Si-I, tellurium–tellurium complex (Te_{Si}–Te_{Si}), charge +1, spin 1/2, about C3v symmetry, nucleus: Te with 3 Si at 2.56 to 2.57 Å, part of the defect, 2.56 Å from the atom with the most spin
functional: DD-PBE0 on HSE06 geometries
remark: probably depends on the cell's size; the isotropic part lacks core polarization
¹²⁵Te isotropic hyperfine coupling constant A_iso: -1710 MHz
anisotropic ¹²⁵Te hyperfine constant b (A∥ = a + 2b): -40.8 MHz

O vacancy complexed with NH near the o-HfO2(100)/a-SiO2 heterointerface, 0.3 Å from interface 1, on the orthorhombic HfO2 side
functional: TASK
remark: one site in one model; the passivant doesn't stay bonded at the defect; includes a wider rearrangement of the stack; its depth differs with its charge; the same calculation in HSE06 missed its lab check
position of the +4/+3 level above the valence-band top of orthorhombic HfO2: 0.00 eV
position of the +3/0 level above the valence-band top of orthorhombic HfO2: 0.96 eV

gaseous HfCl(NH2)2, name: diamidochlorohafnium
functional: G0W0@ωB97X-D3(BJ)//ωB97X-D3(BJ)
remark: not checked against measurements
vertical ionization energy from occupied level 7 (counted from the HOMO, degenerate levels as one): 16.4 eV
vertical ionization energy from occupied level 8 (counted from the HOMO, degenerate levels as one): 24.0 eV
vertical ionization energy from occupied level 9 (counted from the HOMO, degenerate levels as one): 26.0 eV

wurtzite AlN (space group P63mc), Sc on Al's site next to a vacancy of Al, charge -2, spin 1/2, about C1 symmetry, nucleus: Al with 4 N at 1.87 to 1.90 Å, 1.87 Å from the atom with the most spin, the higher in isotropic coupling's size of 2 such
functional: hybrid DFT (HSE06)
remark: the isotropic part lacks core polarization
²⁷Al Fermi contact coupling A_iso: -29.5 MHz
²⁷Al anisotropic hyperfine constant b (A∥ = a + 2b): 1.24 MHz

the reaction CH3OH* → CH3* + OH* on Mo(110) precovered with 2.9 (CH3)3CN per nm², 1.75 nm² cell
functional: RPBE//rev-vdW-DF2
remark: a structure isn't fully relaxed; a lower path, on which other bonds change too, may exist; the clean surface's cell may differ in width
ΔEa,app (covered − clean), with gas-phase reference states: 0.71 eV

ZrSiO4 (space group I41/amd), Al on Si's site next to Al on Si's site, charge -1, spin 1/2, about Cs symmetry, nucleus: Al with 4 O at 1.73 Å, part of the defect, 3.3 Å from the atom with the most spin
functional: r2SCAN on HSE06 geometries
remark: this charge is never the stable one
aluminum-27 nuclear quadrupole coupling eQV_zz/h: -9.26 MHz
site spin magnetisation (Voronoi-cell integration): -0.002 electrons

a-Al2O3 with OH coverage of 7.2 nm⁻², C atom (in a molecule with no bond to the surface; bonded to H, 2 C and Mo; one of 12 alike) of intact adsorbed Mo(C6H6)2, coverage = 0.90/nm2
functional: r2SCAN ΔSCF on r2SCAN+rVV10 geometries
remark: its lab check passed, but had no case like this; one small patch, and a learned potential made the glass; the surface is metastable, as it has a lower form
BE(C 1s) relative to E_vac of the surface prior to adsorption (single-line experimental calibration): 289.25 eV

elementary step SiH3N(CH3)2* → N(CH3)2* + SiH3* on CoSi(100) (Co/Si termination) precovered with 1.3 N,N'-diisopropylacetamidinate per nm², 1.56 nm² cell, iPr-amd: N,N'-diisopropylacetamidinate
functional: harmonic transition-state theory on optB88-vdW//rev-vdW-DF2
remark: the same calculation in rev-vdW-DF2 missed its lab check on clean surfaces' barriers; the program warned about an electronic state; only an estimate, as no saddle converged; may be too fast, as any rise to the separated fragments isn't counted
log10 of the probability of reaction per impinging gas molecule at 300 °C, provided the layer does not block it: -5.4

Ge:S (Fd-3m, 3.12 at.% substitutional, N_S = 1.4×10²¹ cm⁻³), periodic dopants in charge state q = 0, undoped lattice parameters from r2SCAN, w/o SOC, CB edge taken as Ec(L)
functional: DFT (r2SCAN)
remark: not checked against measurements; its carriers are neither clearly free nor bound
shift of the valence band maximum on doping, referenced to the host atomic cores: -0.216 eV
retained spectral weight at the valence band maximum (VBM): 90 %
proportion of the VBM wavefunction residing on S: 3.2 %

surface-fluorinated monoclinic HfO2(-111) (F coverage: 18.3 atoms/nm²), reaction Hf(tfac)3* + F* + Htfac(g) → Hf(tfac)4* + HF(g) (tfac = trifluoroacetylacetonate) at a top Hf atom (originally bonded to 6 F; already out on the surface, 6.3 Å from its lattice site), surface: rebuilt, cell area: 1.31 nm²
functional: ωB97M-V//r2SCAN+rVV10
remark: not checked against measurements; a state may be metastable; crowded by its periodic images; includes a rearrangement of the surface; the surface has many rebuilt forms, and lower ones may exist; the surface is metastable, as it has a lower form
reaction energy of ligand uptake: -0.12 eV

the reaction N2H4* → NH2NH* + H* on Ir(111) precovered with 1.2 (EtCp) per nm², 1.61 nm² cell
functional: rev-vdW-DF2
remark: this method missed its lab check on clean surfaces' barriers
intrinsic activation energy of the surface step, from the adsorbed reactant: 0.71 eV
reverse barrier height, Eb,rev, from products at infinite separation on the surface: 0.83 eV

amorphous In-Ga-Zn-O (In:Ga:Zn = 1:4:1), Ga atom (neighbours O at 1.80, 1.83 and 1.93 Å; H at 1.62 Å; nearest metal Ga at 3.08 Å; 1.62 Å from the defect) at an O vacancy holding one H (charge +1; as H on metal; the missing O was bonded to 1 In, 2 Ga and 1 Zn; nearest metals Ga at 1.8 Å, Zn at 2.1 Å, Ga at 2.3 Å, In at 2.4 Å and Ga at 3.5 Å)
functional: LAK ΔSCF on r2SCAN geometries
remark: not checked against measurements; a learned potential made the glass; without the cell's charged background, about 0.2 eV higher per unit of positive charge
XPS chemical shift ΔEb of the Ga 2p level relative to its mean in the defect-free film: 0.21 eV

3C-SiC:V (F-43m, [V] = 1.5×10²¹ cm⁻³, 3.12% of Si sites), neutral dopant in a -42m configuration, repeated periodically, cell clamped at the dopant-free r2SCAN lattice, SO coupling ignored
functional: LAK on r2SCAN geometries
remark: not checked against measurements; another form is close in energy, and other methods may prefer it
projection of the CBM state onto V: 11 %
energy of the minority-spin conduction band edge relative to the majority-spin edge: 0.031 eV

W (space group Im-3m), kink in the [-111]-oriented step on the (211) surface, no reconstruction, (15 5 8) vicinal surface with 10.7 Å wide terraces and a kink-kink distance of 8.2 Å, average for 10-fold coordinated W atoms (neighbors within 3.28 Å)
functional: DFT-PBEsol
outward displacement from the bulk position normal to the vicinal surface: -0.08 Å
mean bond strain with respect to the bulk crystal: -1.6 %
εd − EF (occupied states only): -2.52 eV

bare RuAl(110), F atom (bonded to C; one of 6 alike) of intact adsorbed hexafluoroacetylacetone (enol), coverage 1.00 per nm²
functional: RPBE ΔSCF on r2SCAN+rVV10 geometries
remark: not checked against measurements
core-level F 1s binding-energy shift (relative to F bonded to C in gaseous Hhfac, a mean over 6 such atoms, after adding the adsorbate-free surface's work function): -2.30 eV

adsorbed CO on Al-terminated NiAl(100)
functional: detailed balance with unit sticking on RPBE//rev-vdW-DF2
remark: the same calculation in rev-vdW-DF2 missed its lab check on binding energies
common logarithm of the desorption rate coefficient k_des in s⁻¹ at 200 °C: 5.6
common logarithm of the desorption rate coefficient k_des in s⁻¹ at 300 °C: 7.6
common logarithm of the desorption rate coefficient k_des in s⁻¹ at 400 °C: 8.9